Simulation summary

r2SCAN with HSE06 band edges predicts that S on C's site in C (Fd-3m) (in the growth that favours it most, with chemical potentials relative to the elements of 0 eV for S and 0.12 eV for C) (remark: the defect may not keep this charge in a larger cell; not checked against measurements) has a formation energy with Fermi level at valence band top (charge -2) of 22.24 eV.
HSE06 hybrid DFT predicts that the point defect Oᵢ in Al₇BN₈ (Cm, no. 8) (ordered alloy, elemental reference states for all atomic chemical potentials) (remark: a lower state may be missing; not checked against measurements) has a formation energy with Fermi level at valence band top (charge -2) of 4.57 eV.
r2SCAN+rVV10 with HSE06 band edges gives the point defect P_As in α-arsenic telluride (C2/m, no. 12) (4i lattice site bonded to 3 Te, mean bond length 2.67 Å, best-case growth environment, elemental-referenced chemical potentials of 0 eV (P) and -0.02 eV (As)) (remark: the defect may not keep this charge in a larger cell; not checked against measurements) a formation energy with Fermi level at valence band top (charge -4) of 4.17 eV.
r2SCAN with HSE06 band edges predicts that Zn on Si's site in 3C-SiC (F-43m) (in the growth that favours it most, with chemical potentials relative to the elements of 0 eV for Zn and -0.59 eV for Si) (remark: not checked against measurements) has a formation energy with Fermi level at valence band top (charge -1) of 5.09 eV, a formation energy with Fermi level at valence band top (charge -2) of 6.65 eV and a formation energy with Fermi level in mid gap of 3.98 eV.
r2SCAN with HSE06 band edges + a hydrogenic model with r2SCAN's band mass predicts that the point defect Cl_N in wurtzite gallium nitride (at the chemical-potential limit giving the lowest formation energy, Δμ(Cl) = -1.82 eV, Δμ(N) = -1.3 eV (elemental references)) (remark: not converged with the cell's size; not checked against measurements) has a formation energy with Fermi level at valence band top (charge +1) of 1.77 eV and a formation energy with Fermi level at valence band top (charge 0) of 4.96 eV.
HSE06 hybrid DFT gives the point defect Ta_Al in YAG (YAG) (at the 16a Wyckoff position, CN = 6 (O), d_avg = 1.92 Å, Δμ_i = 0 for all exchanged species, referenced to the pure elements) (remark: a hybrid suits this metal reservoir poorly; not checked against measurements) a formation energy with Fermi level at valence band top (charge -2) of 16.28 eV.
r2SCAN with HSE06 band edges predicts that the point defect Ni_Cd in zinc-blende cadmium sulfide (at the chemical-potential limit giving the lowest formation energy, Δμ(Ni) = -0.14 eV, Δμ(Cd) = -0.75 eV (elemental references)) (remark: not checked against measurements) has a formation energy with Fermi level at valence band top (charge +1) of 0.17 eV, a formation energy with Fermi level at valence band top (charge 0) of 0.65 eV, a formation energy with Fermi level at valence band top (charge -1) of 2.85 eV and a formation energy with Fermi level in mid gap of 0.65 eV.
r2SCAN with HSE06 band edges predicts that the point defect Ce_Zr in m-zirconia (at the chemical-potential limit giving the lowest formation energy, Δμ(Ce) = -4.6 eV, Δμ(Zr) = -4.67 eV (elemental references)) (remark: not checked against measurements) has a formation energy with Fermi level at valence band top (charge +2) of -0.09 eV, a formation energy with Fermi level at valence band top (charge 0) of 0.81 eV, a formation energy with Fermi level at valence band top (charge -1) of 4.58 eV and a formation energy with Fermi level in mid gap of 0.81 eV.